Al$_{2}$GaInO$_{6}$ [R3, No. 146], (10-10)-plane biaxial strain: -2% / DFT (PBE) / lattice constant c 13.31 Å / calculated density 5.622 g cm⁻³ / ⟨d$_{NN}$⟩ 1.919 Å / d$_{min}$(O–first shell) 1.870 Å / distance from oxygen to the furthest atom in its first coordination sphere 2.326 Å / (10-10) out-of-plane strain 1.588 %
NbZrBaKO$_{6}$ [F-43m, No. 216], under biaxial strain of +1.6% in the (001) plane, other dimensions fixed / DFT (PBEsol) / lowest Γ-point phonon frequency excluding acoustic modes (imaginary reported as negative) -73.07 cm⁻¹ / ε$_{∞}$ (isotropic average) 5.398 / long-wavelength index of refraction (isotropic average) 2.323 / optical birefringence (extraordinary minus ordinary) 0.000